DFT results

According to DFT-PBEsol, RhSn2 (No. 140) (DFT-r2SCAN optimised crystal structure) has an a-axis ρ₀λ figure of merit in the constant-mean-free-path approximation of 13.2 ×10⁻¹⁶ Ω m², a ρλ along the c axis at constant λ of 19.5 ×10⁻¹⁶ Ω m² and a ratio λ/⟨σ⟩ of mean free path to direction-averaged conductivity (constant λ) of 14.8 ×10⁻¹⁶ Ω m².
At the r²SCAN+rVV10 level, the reaction Si-O + H2O → Si-OH + H-O of one molecule with one Si-O bond in OSG network (SiCOH) of composition Si30C10O55H30 with a third as many CH3 groups as silicon atoms (at the top of the barrier, where Si bonded to 3 O and 1 C is attacked and O bonded to 2 Si (bond angle 124°) leaves, for one 1.64 Å bond chosen for a low TS) (remark: the glass is a bond-switching model) shows an attacked-Si Bader charge of 3.14 e, a partial charge (Bader) on the leaving O of -1.56 e, a net atomic charge of the molecule's O from Bader analysis of -1.38 e and a Bader effective charge of the H atom that undergoes transfer of 0.66 e.
According to DFT (LDA), polar orthorhombic (Pca21) Hf0.5Zr0.5O2 with La on 3.12% of the cation sites, Al on 3.12% of the cation sites and compensating vacancies on 1.56% of the O sites (stress-free, one quasi-random Hf15Zr15LaAlO63 cell) (remark: not checked against measurements) has a computed energy band gap (counting any defect levels) of 3.5 eV.
At the r²SCAN+rVV10 level, a monolayer of PtS2 atop a polar Ga2S3 monolayer isostructural with α-In2Se3 (1×1 PtS2 on the tetrahedral side of a 1×1 polar layer strained to match, P toward PtS2) (remark: not checked against measurements) shows an interlayer BE of 17.27 meV/Å^2, an interlayer spacing d (between the facing atomic planes) of 3.070 Å, an electrostatic potential offset of the upper vacuum from the lower vacuum of 1.439 V and a net electron transfer from the polar layer into PtS2 of 5.77 ×10¹² cm⁻².
According to PBEsol + Landauer transport, the Σ3 (771)/(113) [1-10] asymmetric tilt grain boundary in iridium, fcc phase (remark: the same calculation in r2SCAN missed its lab check) has a specific resistance of 0.315 fΩ m², an average probability that an electron coming from the (771) grain is reflected of 38.6 %, an average probability that an electron coming from the (113) grain is reflected of 39.4 % and a Landauer conductance per unit cross-sectional area of 1.240 ×10¹⁵ S/m².
At the DFT-r2SCAN level, Zr-doped In2O3 (Ia-3, 9.5×10²⁰ cm⁻³, 3.12% of In sites substituted) (ordered neutral dopants, site CN = 6 (O neighbors), undoped-host lattice (r2SCAN), site sym. 2, w/o SOC) (remark: not checked against measurements; another form is close in energy, and other methods may prefer it) shows a Fermi level position above the CBM (pristine host, same electron density, compensating jellium) of 1.212 eV.
According to DFT-HSE06, an O vacancy with added 2 F near the interface of amorphous SiO2 on amorphous InGaZnO4 (0.3 Å into the amorphous SiO2 from interface 1) (remark: one site in one model; this method missed its lab check) has an isotropic HFCC (17O) of the atom with the largest spin population, charge state +1 of -25.6 MHz.
At the HSE06 on r²SCAN geometries level, an O atom (bonded to 3 Ga; 3.34 Å from the defect) at interstitial H (charge -1; as a hydroxyl; nearest metals Ga at 2.6 Å, Ga at 2.6 Å, Ga at 2.8 Å, Ga at 2.8 Å and Ga at 2.9 Å) in Ga2O3 in the amorphous state (remark: such values missed their lab check; a learned potential made the glass; metals trap two of the electrons, and in HSE06 such forms are almost never as stable as charge +1) shows an electric quadrupole coupling constant C_Q of the O-17 nucleus of 4.74 MHz.
According to r²SCAN+rVV10, tetragonal (P42/nmc) Hf0.5Zr0.5O2 with Mg on 6.25% of the cation sites and compensating vacancies on 3.12% of the O sites (clamped to the polar phase's (001) plane at 0% biaxial strain, in its own lowest orientation, one quasi-random Hf15Zr15Mg2O62 cell) (remark: the tetragonal cell is distorted, and is tetragonal only on average) has a V/N_cation of 33.31 Å³ and a (σ_xx + σ_yy)/2 with z along the plane normal, tensile positive of 1.5 GPa.
According to r²SCAN+rVV10, rutile TiO2 with 2 Ti replaced by Y and 1 oxygen vacancy in a supercell of 8 formula units (coherent epitaxial (101) film on MoO2, most stable of the arrangements tested, P1 structure) (remark: not checked against measurements) has a deformation energy vs. the unstressed lattice of 6.7 meV per formula unit, an average in-plane stress (tensile positive) of 0.2 GPa, a strain applied to the film plane via the basal-plane lattice parameter (tension positive) of 2.34 % and an in-plane strain ε_c imposed through lattice constant c (tensile > 0) of -11.35 %.
At the r²SCAN + SOC level, BaAg2 (P6/mmm) (r2SCAN structure) shows an a-axis ρ₀λ figure of merit in the constant-mean-free-path approximation of 19.7 ×10⁻¹⁶ Ω m², a ρλ along the c axis at constant λ of 33.1 ×10⁻¹⁶ Ω m² and a ratio λ/⟨σ⟩ of mean free path to direction-averaged conductivity (constant λ) of 22.8 ×10⁻¹⁶ Ω m².
According to r²SCAN+rVV10, isolated Pb atom on substrate-free 1H-WSe2 single layer with a through-thickness Se divacancy, one Se atom missing from each face at the same lateral site (at its landing site) (remark: this method missed its lab check) has an absolute out-of-plane displacement from the sheet mid-plane of 2.55 Å.